Computed values

Ag2CuSn in Pm, +1.2% biaxial strain in the (001) plane; PBEsol; density of states N(E) averaged over approximately E$_F$ ± 0.2 eV 0.280 states/eV per atom; mean in-plane stress σ$_∥$ (positive = tensile) 1.124 GPa
trigonal Mo$_3$ZrNb$_2$N$_6$ in P3m1; PBEsol; V/N 10.5 Å3/atom
tetragonal ordered Hf$_2$Zr$_{0.5}$Ti$_{0.5}$SiO$_8$ in P-4m2; PET-OMat-S (machine-learned potential); frequency of the lowest Γ-point optical mode (negative values denote imaginary frequencies) 61.65 1/cm
monoclinic NbW$_3$Te$_8$ in Pm; r2SCAN; theoretical energy gap 0.00 eV
tetragonal ordered Sc$_{0.5}$In$_{0.5}$N in P4/mmm, -0.75% uniaxial strain along [001]; optB88-vdW (remark: doubtful: the gap is so narrow that the bands may be inverted); electron effective mass 0.08 m0
rhombohedral ordered Cd$_{0.2}$Zn$_{0.8}$Se in R3m, -1% biaxial strain in the (0001) plane; WC; hole effective mass (harmonic mean over directions) 0.325 m0
arsenic selenide (As$_2$Se$_3$), sheet; r2SCAN (remark: doubtful: it relaxed to a cell whose proportions differ from the given one's by over 8%); frequency of the lowest Γ-point optical mode (negative values denote imaginary frequencies) 24.14 1/cm
tungsten disulphide (WS$_2$), sheet, -0.75% biaxial strain in its plane; PBE (remark: without LO-TO splitting); maximum zone-center phonon frequency (no LO-TO splitting) 431 1/cm
hexagonal KCo$_2$Hg$_9$ in P6/mmm, +2% uniaxial strain along [1-100], other dimensions held; PBE; density of states N(E) averaged over approximately E$_F$ ± 0.4 eV 0.737 states/eV per atom; spin polarisation near the Fermi level -47.93 %; max. atomic spin moment m$_s$ 1.330 μB; strain energy per atom 1.400 meV/atom; uniaxial stress (tension positive) 0.891 GPa
tetragonal ScBa$_2$NbO$_6$ in P4/mmm, -1.6% biaxial strain in the (001) plane; MACE-MPA-0 (machine-learned potential); strain energy per atom 7.518 meV/atom; mean in-plane stress σ$_∥$ (positive = tensile) -5.337 GPa
orthorhombic Fe$_5$Co$_4$Ni in Cmmm; EAM (force field); V/N 11.4 Å3/atom
AlB2-type hafnium diboride, +1.6% biaxial strain in the (0001) plane; PW91 (remark: without LO-TO splitting); maximum zone-center phonon frequency (no LO-TO splitting) 732 1/cm
trigonal ordered In$_{0.25}$Al$_{0.75}$P in P3m1, +3% biaxial strain in the (11-20) plane, other dimensions held; PBEsol; theoretical min. direct gap 1.412 eV
tetragonal hafnia (HfO$_2$) in P4$_2$/nmc, +0.5% uniaxial strain along [001]; PBE; strain energy per atom 0.160 meV/atom; uniaxial stress (tension positive) 1.295 GPa
Zr6Fe7Ga16 in I4/mmm; PBE; total magnetic moment per atom 0.05 Bohr magnetons per atom
hexagonal ordered InGa$_{0.5}$Al$_{0.5}$O$_3$ in P-6m2, +2.25% uniaxial strain along [0001]; PBEsol (remark: without LO-TO splitting); maximum zone-center phonon frequency (no LO-TO splitting) 679 1/cm
VTiC2 in R-3m; PBE; theoretical density 5.348 g/cm³; mean nearest-neighbor separation 2.108 angstrom; cell length a 2.996 angstrom; c-axis lattice parameter 14.72 angstrom; average of the 6 shortest interatomic distances from the V site 2.095 angstrom
cubic SrLaZnSbO$_6$ in F-43m; PBE (remark: doubtful); theoretical min. direct gap 2.018 eV
NaH6TeO6F in R3, -2.4% uniaxial strain along [0001]; HSE06@PBE; theoretical min. direct gap 5.713 eV
trigonal GaBiO$_4$ in P3$_1$21, +3% biaxial strain in the (0001) plane; PBE; theoretical energy gap 0.99 eV
trigonal HfCr$_5$CN$_5$ in P3m1; MACE-MPA-0 (machine-learned potential); isotropic shear modulus μ (Hill approximation) 120.6 GPa; VRH Young's modulus 312.1 GPa; C$_{11}$ 364.4 GPa; C$_{12}$ 137.9 GPa; C$_{13}$ 202.1 GPa; C$_{33}$ 516.8 GPa
Ga6PN5 in P31m, +1.5% biaxial strain in the (0001) plane; PBE+D2; theoretical min. direct gap 1.301 eV
orthorhombic MgCoO$_2$ in Pmmm, -2% biaxial strain in the (100) plane; LDA; cell length a 2.900 angstrom; b-axis length 2.910 angstrom; c-axis lattice parameter 4.073 angstrom; theoretical density 5.568 g/cm³; mean nearest-neighbor separation 2.036 angstrom; min. Mg–1NN distance 2.036 angstrom
Bi3Pb in Cm; AM05; theoretical energy gap 0.00 eV
monoclinic ordered MoSSe$_{0.25}$Te$_{0.75}$ in Pm; PBE+D3(BJ); V/N 20.6 Å3/atom
rhombohedral ScLaBiFeO$_6$ in R3; SevenNet-l3i5 (machine-learned potential) (remark: not the ground state); V/N 13.3 Å3/atom
α-sodium disulfide; r2SCAN; theoretical energy gap 1.18 eV
stannite-type copper manganese tin sulfide, +1.5% biaxial strain in the (001) plane, other dimensions held; PBEsol; mean nearest-neighbor separation 2.328 angstrom; min. Sn–1NN distance 2.474 angstrom; maximum first-shell Sn–neighbour separation r$_{max}$ 2.474 angstrom
orthorhombic LiSnSb in Cmc2$_1$; PBE (remark: doubtful: it includes the strain energy of another functional's geometry); formation energy per atom -0.22 eV atom⁻¹
orthorhombic Fe$_9$PtPd$_2$ in Cmmm, +5.4% shear strain between [100] and [010]; LDA; total magnetic moment per atom 1.89 Bohr magnetons per atom
tetragonal zirconium diselenide (ZrSe$_2$) in P4$_2$/nmc; PBEsol; V/N 23.3 Å3/atom
Ge11Si3 in Cm; r2SCAN; hole effective mass (harmonic mean over directions) 0.106 m0